{"compound": "amorphous multicomponent oxide with In, Ga and Zn cations in a mole ratio of 5:1:6", "system": "Zn atom (bonded to 4 O at 1.97 to 2.05 Å) (the lower in coupling of 2 such), defect-free, melt-quenched sample 1", "method": "LAK on r2SCAN geometries", "remark": "such values missed their lab check; a learned potential made the glass", "C_Q(⁶⁷Zn) [MHz]": -18.7}
{"compound": "polar o-ZrO₂ with 6.25% of the cations replaced by Ti", "system": "film orientation (001), biaxial strain +1%, one Zr₃₀Ti₂O₆₄ SQS, switching path: uniform, via Pbcm, oxygen through the cation planes", "method": "r2SCAN+rVV10", "remark": "not checked against measurements", "energy barrier to polarisation reversal, ΔE_b [meV per formula unit]": 129.0, "energy of the switched state referenced to the as-built state, dopants staying on the same sites [meV per formula unit]": 0.2, "P_s along c (ΔP/2) [μC cm⁻²]": 71.7}
{"compound": "CH₃CO* → CH₃* + CO* on Ir(111)", "method": "harmonic transition-state theory on rev-vdW-DF2", "remark": "this method missed its lab check on barriers", "log10 of the rate constant of the forward reaction in s⁻¹ at 200 °C": -0.3, "log10 of the rate constant of the forward reaction in s⁻¹ at 300 °C": 2.0, "log10 of the rate constant of the forward reaction in s⁻¹ at 400 °C": 3.7, "log10 of the reverse reaction rate per site in s⁻¹ at unit coverages and 300 °C": -3.9}
{"compound": "CN(ads) → C(ads) + N(ads) over Al-terminated Al₃Ti (110)", "method": "RPBE//rev-vdW-DF2", "remark": "not checked against measurements", "reaction energy with each species adsorbed separately [eV]": -0.23}
{"compound": "the asymmetric 33.3° tilt grain boundary about [111], (-1 7 -6)/(-2 3 -1) in fcc Rh", "method": "RPBE", "remark": "not checked against measurements", "grain boundary energy (γ_gb) [J m⁻²]": 1.47}
{"compound": "OH-terminated amorphous SiO₂ (4.1 OH nm⁻²)", "system": "bis(cyclopentadienyl)dihydridomolybdenum adsorbed on a full inhibitor layer of bis(dimethylamino)dimethylsilane (bound by SiMe2(NMe2)2 + H* → SiC4H12N* + C2H7N; 2.1 per nm²), less one molecule per cell,, supercell area of 1.45 nm²", "method": "ωB97M-V//r2SCAN+rVV10", "remark": "not checked against measurements; one patch of a glass that a learned potential made; the reference layer relaxed to a lower form; the slab has a lower form", "molecular E_ads, negative for exothermic adsorption [eV]": -0.88}
{"compound": "low-density a-InGaZnO₄ model with ρ = 5.53 g·cm⁻³", "system": "O atom (bonded to 2 In and 1 Ga; 3.48 Å from the defect) at interstitial H (charge -1; as H on metal; nearest metals In at 1.8 Å, In at 2.0 Å, In at 3.3 Å, Zn at 3.4 Å and Ga at 3.4 Å)", "method": "HSE06 on r2SCAN geometries", "remark": "such values missed their lab check; a learned potential made the glass; usually not the lowest form at this charge", "nuclear quadrupole coupling constant C_Q of ¹⁷O [MHz]": 5.24}
{"compound": "amorphous Al₂O₃ with a surface OH density of 7.2 nm⁻²", "system": "F atom (bonded to C; one of 6 alike) of intact adsorbed hexafluoroacetylacetone (enol), coverage 0.90 × 10¹⁴ cm⁻²", "method": "PBEsol ΔSCF on r2SCAN+rVV10 geometries", "remark": "its lab check passed, but had no case like this; one small patch, and a learned potential made the glass; the surface is metastable, as it has a lower form", "E_B(F 1s) (adsorbate-free surface E_vac = 0, calibrated to one experimental line) [eV]": 693.56}
{"compound": "protolytic elimination of H₂ from AlH(CH₃)₂ + H₂O₂ to form Al(CH₃)₂(OOH) in the gas phase", "method": "ωB97X-D3(BJ)", "entropy of reaction at 298 K and 1 bar [J/(mol K)]": -48.8, "ΔZPE_rxn [kJ/mol]": -12.3}
{"compound": "ferroelectric Pca21 HfO₂ with the La_Hf–V_O pair at a head-to-tail 90° (011) domain wall", "system": "a twin that exchanges b and c, by the operation (a,c,b), charge +1, defect at (0.5, 0, 0.5) and (0.25, -0.25, 0.75) of the non-polar parent's cell, 3-fold O site, one defect per 74 Å² of wall, wall moving with oxygen staying in its cation tetrahedron", "method": "HSE06 on r2SCAN+rVV10 geometries", "remark": "not checked against measurements; the periodic cell distorts the wall's potential step; the wall slides freely from some places; only estimated from the clean wall's barrier; uncorrected for its images' field, which can attract the wall", "highest overall energy barrier for domain-wall motion past the defect in the easier direction [eV]": 0.907, "overall energy barrier for the domain wall to pass the defect, harder direction [eV]": 1.147}
{"compound": "diffusion of the Ru vacancy along the Σ5 (210)[001] symmetric tilt grain boundary in CsCl-type RuAl", "method": "DFT (PBEsol)", "remark": "not checked against measurements", "ΔE_m ([001]) [eV]": 1.49, "ΔE_m ([12̄0]) [eV]": 2.39, "lowest activation energy for migration along the boundary minus that in the bulk [eV]": -0.70, "migration barrier in the easiest direction minus the bulk's, plus the segregation energy [eV]": -1.27}
{"compound": "silicon (Si)", "system": "Au on a lattice site adjacent to a F interstitial defect (Au_Si–Fᵢ), M_tot = 0 μ_B at q = +2, M_tot = 1 μ_B at q = +1", "method": "DFT (r2SCAN)", "remark": "it has rearranged away from the named sites; one charge would lose its carrier to a band; such values missed their lab check", "spectral width of the emission at T = 0 K (e⁻ capture, initial q = +2) [eV]": 0.05}
{"compound": "amorphous Si₃N₄ with 4.3×10¹⁴ cm⁻² NH₂ and 4.3×10¹⁴ cm⁻² NH", "system": "reaction N-H* + HfI4 → N-HfI3* + HI at a full inhibitor layer of acetylacetone (enol) (bound by Hacac + NH2* → C5H7O2* + NH3; 3.4 per nm²), less one molecule per cell,, 1.16 nm² periodic slab, gas held at 10 Pa", "method": "transition-state theory on HSE06-D3(BJ)//r2SCAN+rVV10", "remark": "not checked against measurements; from a constrained structure, not a true saddle; its edge-sharing tetrahedra may be unusually reactive; one patch of a glass that a learned potential made; the slab has a lower form; with estimated vibrations", "common logarithm of the net per-site reaction rate in s⁻¹ at 150 °C, competition from other reactions ignored": -20.6, "common logarithm of the net per-site reaction rate in s⁻¹ at 250 °C, competition from other reactions ignored": -14.5, "common logarithm of the net per-site reaction rate in s⁻¹ at 350 °C, competition from other reactions ignored": -10.7}
{"compound": "amorphous In-Ga-Zn oxide (In:Ga:Zn = 1:4:1)", "system": "Zn atom (bonded to 5 O; to 4 O without the defect; 3.94 Å from the defect) at an O vacancy holding two H (charge +2; as one H on metal and a hydroxyl; the missing O was bonded to 1 In and 2 Ga; nearest metals Ga at 1.6 Å, Ga at 2.0 Å, In at 2.6 Å, Ga at 3.2 Å and Ga at 3.3 Å)", "method": "LAK on r2SCAN geometries", "remark": "such values missed their lab check; a learned potential made the glass", "C_Q(⁶⁷Zn) [MHz]": -22.0}
{"compound": "amorphous multicomponent oxide with In, Ga and Zn cations in a mole ratio of 1:3:6", "system": "O atom (bonded to 1 In and 3 Zn; 3.98 Å from the defect) at interstitial H (charge -1; as a hydroxyl; nearest metals Zn at 2.4 Å, Zn at 2.5 Å, Ga at 2.8 Å, Ga at 2.9 Å and Zn at 2.9 Å)", "method": "HSE06 on r2SCAN geometries", "remark": "such values missed their lab check; a learned potential made the glass; it may ionize in a larger cell; metals trap two of the electrons, and in HSE06 such forms are almost never as stable as charge +1", "nuclear quadrupole coupling constant C_Q of ¹⁷O [MHz]": -3.75}
{"compound": "clean Ru(0001)", "system": "TiCl4 adsorbed on a full inhibitor layer of bis(dimethylamino)dimethylsilane (bound by SiMe2(NMe2)2 → SiC6H17N2* + ½ H2; 1.9 per nm²), less one molecule per cell,, supercell area of 1.57 nm²", "method": "transition-state theory on rev-vdW-DF2//r2SCAN+rVV10", "remark": "not checked against measurements; with estimated vibrations", "Arrhenius desorption activation energy of the intact molecule at 250 °C [eV]": 2.92, "log10 of the rate coefficient for molecular desorption in s⁻¹ at 150 °C": -17.2, "log10 of the rate coefficient for molecular desorption in s⁻¹ at 250 °C": -10.6, "log10 of the rate coefficient for molecular desorption in s⁻¹ at 350 °C": -6.1}
{"compound": "the reaction BH2OC(CH3)(CHC(CH3)(O))* → BHOC(CH3)(CHC(CH3)(O))* + H* on Ni(111)", "method": "harmonic transition-state theory on RPBE//rev-vdW-DF2", "remark": "the reactant is unbound in this method, so this means little", "log10 of the rate constant of the forward reaction in s⁻¹ at 200 °C": 13.0, "log10 of the rate constant of the forward reaction in s⁻¹ at 300 °C": 13.1, "log10 of the rate constant of the forward reaction in s⁻¹ at 400 °C": 13.1}
{"compound": "gaseous IrH(CO)⁺", "system": "cation of: carbonylhydridoiridium", "method": "ωB97M-V//ωB97X-D3(BJ)", "lowest-energy spin multiplicity": 2}
{"compound": "tetragonal ZrO₂ in P42/nmc with Y at 6.25% and Sc at 6.25% of the cation sites and O vacancies at 3.12% of the O sites for charge neutrality", "system": "zero external stress, random alloy modelled by one Zr₂₈Y₂Sc₂O₆₂ SQS", "method": "r2SCAN+rVV10", "remark": "this method missed its lab check; a more distorted form of the stress-free polar phase is lower", "ΔE vs. Pca2_1 [meV per formula unit]": -23.3}
{"compound": "tetragonal Hf₀.₅Zr₀.₅O₂ in P42/nmc with Al at 6.25% and Ge at 3.12% of the cation sites and O vacancies at 1.56% of the O sites for charge neutrality", "system": "zero external stress, random alloy modelled by one Zr₁₅Hf₁₄Al₂GeO₆₃ SQS", "method": "r2SCAN+rVV10", "remark": "the tetragonal cell is distorted, and is tetragonal only on average", "crystal volume per cation-sublattice site [Å^3]": 33.14}
{"compound": "reaction MoCp(CO)2(NO)* → MoCp(CO)(NO)* + CO* on Mo(110) precovered with 1.7 (Cp) per nm²", "system": "A = 1.75 nm²", "method": "harmonic transition-state theory on r2SCAN+rVV10//rev-vdW-DF2", "remark": "the same calculation in rev-vdW-DF2 missed its lab check on clean surfaces' barriers; may be too fast, as any rise to the separated fragments isn't counted", "log10 of the reactive uptake coefficient at 300 °C, excluding site blocking by the layer": 0.0}
{"compound": "single Mg adatom on a free-standing pristine 1H-MoTe₂ monolayer", "method": "rev-vdW-DF2 on r2SCAN+rVV10 geometries", "remark": "the same calculation in r2SCAN+rVV10 missed its lab check", "binding energy at the global-minimum site with respect to the free atom, positive if bound [eV]": 0.28, "transition-state energy relative to the isolated atom, for passage through the sheet [eV]": 2.14}
{"compound": "vanadium trialuminide (Al₃V)", "space_group": "#139", "system": "randomly distributed substitutional V on Al sites, D022 structure, 6.2 per 100 lattice sites, or 8% of the Al sites, begun with parallel moments", "method": "r2SCAN on PBEsol geometries", "remark": "this functional tends to overestimate metals' moments", "N(E_F) [states/(eV atom)]": 0.31}
{"compound": "atomic nitrogen adsorbed as a layer on Co/Si-terminated CoSi₂(110)", "system": "A = 1.21 nm²", "method": "harmonic free energies on r2SCAN+rVV10//rev-vdW-DF2", "remark": "not checked against measurements; rough, and ignores reactions", "equilibrium adsorbate coverage at 300 °C, p(N₂) = 10 Pa [per nm²]": 0.0, "equilibrium adsorbate coverage at 400 °C, p(N₂) = 10 Pa [per nm²]": 0.0}
{"compound": "amorphous organosilicate dielectric (SiCOH) with a CH₂ bridge fraction of 0.25 (model composition Si₃₂C₁₆O₄₈H₃₂)", "system": "one HF molecule, at the migration bottleneck of one glass model, inside a ring with 7 Si, 1 C and 6 O members, centred 2 Å from the nearest atom before gas insertion, tightest contact 1.45 Å from guest H to host O", "method": "r2SCAN+rVV10", "remark": "not checked against measurements; the glass is a bond-switching model", "permeation barrier (highest point on the lowest-barrier path through the glass, relative to the free gas) [eV]": 0.19, "activation energy for diffusion, from the most stable site to the top of the easiest path through the glass [eV]": 0.77, "ZPVE contribution to the permeation energy barrier [eV]": 0.09}
{"compound": "substitutional tin on an titanium site in a-TiSi", "system": "avg. over sites", "method": "RPBE on r2SCAN geometries", "remark": "not checked against measurements; a learned potential made the glass; other atoms move most in some hops; some hops end in hardly any well; some hops differ from the host atom's; sites were chosen for an easy hop of the host's atom", "difference in vacancy-mediated diffusion activation energy from Ti self-diffusion, taken as barrier difference less vacancy binding energy [eV]": -0.51}
{"compound": "4H-silicon carbide", "space_group": "#186", "system": "C on the Si site adjacent to Cl on the C site (C_Si–Cl_C), 4H polytype, charge +3, Cs symmetry, local vibrational mode: the 2nd highest of 4", "method": "RPBE at r2SCAN's lattice", "remark": "may lie within the host's longitudinal optical band", "mode frequency (harmonic) [cm⁻¹]": 997}
{"compound": "2H-WS2", "space_group": "P63/mmc", "system": "Cu on W's site", "method": "r2SCAN+rVV10 with HSE06 band edges", "remark": "less sure for a partly filled d or f shell; this method missed its lab check", "charge-state transition level (0/-) referenced to the VBM [eV]": 0.63, "charge-state transition level (0/-) under the CBM [eV]": 0.95}
{"compound": "the gas-phase dissociative electron attachment e⁻ + SnHCl2 → SnCl2 + H⁻", "method": "PBE0-D3(BJ)//ωB97X-D3(BJ)", "remark": "not checked against measurements", "thermochemical onset at 0 K [eV]": 0.44}
{"compound": "Ni₂Al₃", "space_group": "#164", "system": "random substitution of aluminum by nickel, 6.0 defects per 100 lattice sites, i.e. 10% of the Al sublattice", "method": "DFT (PBEsol)", "minimum Ni–Ni nearest-neighbor distance [Å]": 2.33, "closest Ni···Al contact [Å]": 2.31, "minimum Al–Al nearest-neighbor distance [Å]": 2.66}
{"compound": "tungsten disilicide (WSi₂)", "space_group": "#139", "system": "(102) surface plane, outer planes as cut: Si/W/Si/Si at depths of 0.0/0.4/0.8/1.2 Å, axes: 3.2 × 3.2 × 7.9 Å", "method": "optB88-vdW//rev-vdW-DF2", "remark": "not checked against measurements", "E_surf [J m⁻²]": 2.33}
{"compound": "Si substituting for Ni at the Σ5 (310)[001] symmetric tilt grain boundary in fluorite NiSi2", "system": "substituting on the most compressed Ni site, one antisite atom per 0.92 nm²", "method": "DFT (r2SCAN)", "remark": "not checked against measurements", "E_seg relative to a substitutional site in bulk NiSi₂ (negative if bound) [eV]": -0.13}